{"compound": "gas-phase dissociative ionization e⁻ + BMe3(NH3) → BMe2(NH3)⁺ + CH3 + 2 e⁻", "method": "B2GP-PLYP-D3(BJ)//ωB97X-D3(BJ)", "remark": "not checked against measurements", "0 K thermochemical limit for the reaction [eV]": 8.56}
{"compound": "amorphous indium gallium zinc oxide with an atomic ratio of In:Ga:Zn = 2:3:1", "system": "O atom (bonded to 2 In and 1 Ga; 2.10 Å from the defect) at interstitial H (charge +1; as a hydroxyl; nearest metals In at 2.7 Å, In at 2.8 Å, In at 2.9 Å, In at 2.9 Å and In at 3.0 Å)", "method": "LAK on r²SCAN geometries", "remark": "such values missed their lab check; a learned potential made the glass", "¹⁷O quadrupolar coupling constant C_Q [MHz]": 4.75}